DFT results

- amorphous Cu59Zr41 alloy: r²SCAN (remark: a learned potential made the glass) specific heat capacity in the harmonic approximation at 500 K 0.327 kJ/(kg K), specific heat capacity in the harmonic approximation at 600 K 0.329 kJ/(kg K)
- amorphous Fe64B29Sc7: r²SCAN (remark: a learned potential made the glass) specific heat capacity in the harmonic approximation at 100 K 0.232 kJ/(kg K), specific heat capacity in the harmonic approximation at 150 K 0.343 kJ/(kg K), specific heat capacity in the harmonic approximation at 200 K 0.414 kJ/(kg K), specific heat capacity in the harmonic approximation at 250 K 0.461 kJ/(kg K), specific heat capacity in the harmonic approximation at 300 K 0.493 kJ/(kg K), specific heat capacity in the harmonic approximation at 400 K 0.531 kJ/(kg K)
- amorphous Sb25Ge10Se55Te10: r2SCAN+rVV10 (remark: a learned potential made the glass) specific heat capacity in the harmonic approximation at 500 K 0.262 kJ/(kg K), specific heat capacity in the harmonic approximation at 600 K 0.263 kJ/(kg K)
- amorphous Co84B16 alloy: r²SCAN (remark: a learned potential made the glass) specific heat capacity in the harmonic approximation at 500 K 0.462 kJ/(kg K), specific heat capacity in the harmonic approximation at 600 K 0.470 kJ/(kg K)
- amorphous Ge41Se59: r2SCAN+rVV10 (remark: a learned potential made the glass) specific heat capacity in the harmonic approximation at 100 K 0.225 kJ/(kg K), specific heat capacity in the harmonic approximation at 150 K 0.270 kJ/(kg K), specific heat capacity in the harmonic approximation at 200 K 0.291 kJ/(kg K), specific heat capacity in the harmonic approximation at 250 K 0.303 kJ/(kg K), specific heat capacity in the harmonic approximation at 300 K 0.310 kJ/(kg K), specific heat capacity in the harmonic approximation at 400 K 0.317 kJ/(kg K)
- a-Zn0.65In0.35O1.175: r2SCAN+rVV10 (remark: a learned potential made the glass) specific heat capacity in the harmonic approximation at 100 K 0.204 kJ/(kg K), specific heat capacity in the harmonic approximation at 150 K 0.290 kJ/(kg K), specific heat capacity in the harmonic approximation at 200 K 0.354 kJ/(kg K), specific heat capacity in the harmonic approximation at 250 K 0.400 kJ/(kg K), specific heat capacity in the harmonic approximation at 300 K 0.432 kJ/(kg K), specific heat capacity in the harmonic approximation at 400 K 0.470 kJ/(kg K)
- amorphous Co83B12Cr5 alloy: r²SCAN (remark: a learned potential made the glass; some cells are partly ordered) specific heat capacity in the harmonic approximation at 500 K 0.452 kJ/(kg K), specific heat capacity in the harmonic approximation at 600 K 0.458 kJ/(kg K)
- a-Se46Sb34As20: r2SCAN+rVV10 (remark: a learned potential made the glass) specific heat capacity in the harmonic approximation at 100 K 0.202 kJ/(kg K), specific heat capacity in the harmonic approximation at 150 K 0.234 kJ/(kg K), specific heat capacity in the harmonic approximation at 200 K 0.248 kJ/(kg K), specific heat capacity in the harmonic approximation at 250 K 0.255 kJ/(kg K), specific heat capacity in the harmonic approximation at 300 K 0.259 kJ/(kg K), specific heat capacity in the harmonic approximation at 400 K 0.263 kJ/(kg K)
- a-ZnO-Ga2O3-SnO2 (molar ratio 49.4:17.6:32.9): r2SCAN+rVV10 (remark: a learned potential made the glass) specific heat capacity in the harmonic approximation at 500 K 0.520 kJ/(kg K), specific heat capacity in the harmonic approximation at 600 K 0.537 kJ/(kg K)
- a-Se50Te34Sb16: r2SCAN+rVV10 (remark: a learned potential made the glass) specific heat capacity in the harmonic approximation at 100 K 0.194 kJ/(kg K), specific heat capacity in the harmonic approximation at 150 K 0.218 kJ/(kg K), specific heat capacity in the harmonic approximation at 200 K 0.228 kJ/(kg K), specific heat capacity in the harmonic approximation at 250 K 0.234 kJ/(kg K), specific heat capacity in the harmonic approximation at 300 K 0.236 kJ/(kg K), specific heat capacity in the harmonic approximation at 400 K 0.240 kJ/(kg K)
- amorphous B20Ni50Ta30 alloy: r²SCAN (remark: a learned potential made the glass) specific heat capacity in the harmonic approximation at 500 K 0.275 kJ/(kg K), specific heat capacity in the harmonic approximation at 600 K 0.279 kJ/(kg K)
- a-Te77Sb23: r2SCAN+rVV10 (remark: a learned potential made the glass) specific heat capacity in the harmonic approximation at 500 K 0.196 kJ/(kg K), specific heat capacity in the harmonic approximation at 600 K 0.197 kJ/(kg K)